Calculated properties

We ran hybrid DFT (HSE06) on orthorhombic Rb$_2$O$_3$(ClO$_4$) (Amm2) and found that its E$_f$ is -0.59 eV/atom. We ran DFT (r2SCAN) on orthorhombic Li$_2$CaF$_4$ (Cmcm) and found that its E$_f$ is -3.56 eV/atom. When orthorhombic WO$_2$Cl$_2$ (Fmm2) is calculated with r2SCAN+rVV10, the E$_f$ is -1.81 eV/atom. In experiments on WO2Cl2 (phase not stated), the formation enthalpy is -1.62 eV/atom (298 K). We ran DFT (r2SCAN) on rhombohedral CsGeF$_3$ (R3m) and found that its E$_f$ is -2.62 eV/atom. When monoclinic Li$_5$Cu$_2$O$_4$(O$_2$)$_2$ (Pm) is calculated with DFT (PBE), the E$_f$ is -1.12 eV/atom. We ran DFT (r2SCAN) on orthorhombic Li$_5$Sn (Cmmm) and found that its E$_f$ is -0.30 eV/atom. We ran DFT (PBEsol) on orthorhombic TlNO$_2$ (Cmc2$_1$) and found that its E$_f$ is -0.46 eV/atom. Experimentally, TlNO2 (cubic, Pm-3m) has a formation enthalpy of -142 kJ/mol (298 K). When monoclinic Ra$_3$PdSe$_5$ (P2$_1$/m) is calculated with r2SCAN+rVV10, the E$_f$ is -1.54 eV/atom. When monoclinic Mg$_2$AlSi$_2$N$_5$ (Cm) (no spin) is calculated with DFT (r2SCAN), the E$_f$ is -1.39 eV/atom. We ran DFT (r2SCAN) on hexagonal ZrP (P63/mmc) and found that its E$_f$ is -1.56 eV/atom. When orthorhombic RbTlLuF$_5$ (C222$_1$) is calculated with DFT (PBE), the E$_f$ is -3.15 eV/atom. We ran DFT (r2SCAN) on cubic PaIn$_3$ (Pm$\bar{3}$m) and found that its E$_f$ is -0.25 eV/atom. We ran DFT (r2SCAN) on PbCu3V2O8Cl2 (Ibam) and found that its E$_f$ is -1.66 eV/atom. When rhombohedral RbLaSe$_2$ (R$\bar{3}$m) is calculated with hybrid DFT (HSE06), the E$_f$ is -2.01 eV/atom. We ran HSE06+D3 on monoclinic (C$_2$H$_8$N)$_2$(Br$_2$)Br$_2$ (C2/m) and found that its E$_f$ is -0.33 eV/atom. We ran r2SCAN+rVV10 on KLiSi2O5 (P21) and found that its E$_f$ is -2.84 eV/atom. When CsCo2O4 (I-4) is calculated with hybrid DFT (HSE06), the E$_f$ is -1.21 eV/atom. When tetragonal zircon BiVO$_4$ (I4$_1$/amd) is calculated with r2SCAN+U, the E$_f$ is -2.04 eV/atom. We ran r2SCAN+rVV10 on tetragonal Cs$_2$BeMn$_2$S$_4$ (P4$_2$/nnm) and found that its E$_f$ is -1.31 eV/atom. We ran r2SCAN+rVV10 on orthorhombic Sr$_2$ZnO$_2$I$_2$ (Cmce) and found that its E$_f$ is -2.20 eV/atom. When triclinic CuBrCl$_5$ (P$\bar{1}$) is calculated with r2SCAN+rVV10, the E$_f$ is -0.37 eV/atom. We ran r2SCAN+rVV10 on HgW2Cl6 (Fm-3m) and found that its E$_f$ is -0.53 eV/atom. We ran DFT (r2SCAN) on ZnNi3O4 (R-3m) and found that its E$_f$ is -1.25 eV/atom. We ran DFT (r2SCAN) on trigonal CaCu$_2$F$_9$ (P321) and found that its E$_f$ is -2.10 eV/atom. When MnP2 (C2/m) is calculated with DFT (r2SCAN), the E$_f$ is -0.28 eV/atom. When Zr2NiAl4Si2 (I4/mmm) is calculated with DFT (PBE), the E$_f$ is -0.54 eV/atom. When trigonal Si$_4$C$_{12}$ClF$_{15}$ (P3) is calculated with r2SCAN+rVV10, the E$_f$ is -2.04 eV/atom. When tetragonal CsTi$_2$OTe$_2$ (P4/mmm) is calculated with DFT (r2SCAN), the E$_f$ is -1.69 eV/atom. When monoclinic FeF$_4$ (P2$_1$/c) is calculated with r2SCANh, the E$_f$ is -2.22 eV/atom. We ran DFT (r2SCAN) on rhombohedral MnOsF$_6$ (R$\bar{3}$) and found that its E$_f$ is -2.27 eV/atom. We ran DFT (PBE) on MnS3 (R-3) and found that its E$_f$ is -0.18 eV/atom. We ran DFT (r2SCAN) on monoclinic Sr$_4$Cu$_5$ (P2/m) (no spin) and found that its E$_f$ is -0.01 eV/atom.